Simulation summary

| Formula | Space group | Method | Result | experiment |
|---|---|---|---|---|
| UCoIr$_{5}$Zn | P4/mmm | DFT (PBE) | crystal density 18.12 g cm⁻³; formation energy ΔE$_{cp}$ relative to the most competing phases 98 meV per atom; cohesive energy (E$_{coh}$) 6.39 eV atom⁻¹; density of states at the Fermi energy 0.98 per eV per atom | - |
| Eu$_{2}$TiO$_{3}$Br | P4/nmm | DFT (PBE) | crystal density 6.37 g cm⁻³; formation energy ΔE$_{cp}$ relative to the most competing phases 77 meV per atom; cohesive energy (E$_{coh}$) 5.52 eV atom⁻¹; density of states at the Fermi energy 0.44 per eV per atom | - |
| BaInO2F | P4/mmm | r2SCAN meta-GGA | crystal density 6.56 g cm⁻³; formation energy ΔE$_{cp}$ relative to the most competing phases 120 meV per atom; cohesive energy (E$_{coh}$) 4.85 eV atom⁻¹ | - |
| CsKMnGa$_{4}$O$_{9}$ | Cm | r2SCAN+U | crystal density 5.16 g cm⁻³ | - |
| TlAtF$_{6}$ | P3m1 | r2SCAN meta-GGA | crystal density 5.24 g cm⁻³; formation energy ΔE$_{cp}$ relative to the most competing phases 10 meV per atom | - |
| CaGdB8 | Cmmm | r2SCAN meta-GGA | crystal density 4.56 g cm⁻³; formation energy ΔE$_{cp}$ relative to the most competing phases 3 meV per atom; cohesive energy (E$_{coh}$) 6.12 eV atom⁻¹; density of states at the Fermi energy 0.14 per eV per atom | - |
| K3(BH4)(B12H12) | R3 | r2SCAN meta-GGA | crystal density 1.40 g cm⁻³; formation energy ΔE$_{cp}$ relative to the most competing phases 8 meV per atom; cohesive energy (E$_{coh}$) 4.17 eV atom⁻¹ | - |
| Na2O2·2H2O | C2/m | r2SCAN+rVV10 | crystal density 2.23 g cm⁻³; cohesive energy (E$_{coh}$) 3.48 eV atom⁻¹ | - |
| Ag$_{3}$CuS$_{2}$ | I4$_{1}$/a | r2SCAN meta-GGA | crystal density 6.49 g cm⁻³; formation energy ΔE$_{cp}$ relative to the most competing phases 13 meV per atom; cohesive energy (E$_{coh}$) 3.22 eV atom⁻¹ | Ag3CuS2 (jalpaite, I41/amd): density = 6.82 g/cm³ |
| BaZnSi | P-6m2 | DFT (PBEsol) | crystal density 4.98 g cm⁻³; density of states at the Fermi energy 0.36 per eV per atom | - |
| YPt$_{2}$Ge$_{2}$ | P4/nmm | r2SCAN meta-GGA | crystal density 11.25 g cm⁻³; cohesive energy (E$_{coh}$) 5.58 eV atom⁻¹; density of states at the Fermi energy 0.50 per eV per atom | - |
| Ce2Co3Ga | R-3m | DFT (PBE) | crystal density 9.16 g cm⁻³; formation energy ΔE$_{cp}$ relative to the most competing phases 75 meV per atom; cohesive energy (E$_{coh}$) 4.73 eV atom⁻¹; density of states at the Fermi energy 1.34 per eV per atom | - |
| Cr2O2(TeO3) | Ama2 | r2SCAN+U | crystal density 5.19 g cm⁻³; formation energy ΔE$_{cp}$ relative to the most competing phases 182 meV per atom | - |
| LuVO$_{3}$ perovskite | - | HSE06 hybrid DFT | crystal density 8.32 g cm⁻³ | - |
| LaMn$_{2}$As$_{2}$ | I4/mmm | r2SCAN meta-GGA | crystal density 6.46 g cm⁻³; formation energy ΔE$_{cp}$ relative to the most competing phases 9 meV per atom; cohesive energy (E$_{coh}$) 4.17 eV atom⁻¹; density of states at the Fermi energy 0.41 per eV per atom | - |
| OsCuAl2 | Cmme | r2SCAN meta-GGA | crystal density 9.60 g cm⁻³; formation energy ΔE$_{cp}$ relative to the most competing phases 75 meV per atom; cohesive energy (E$_{coh}$) 5.20 eV atom⁻¹; density of states at the Fermi energy 0.37 per eV per atom | - |